DFT results

When ZrTiS4 (space group P-6m2) is calculated with rev-vdW-DF2, the volume is 20.7 Å³/atom.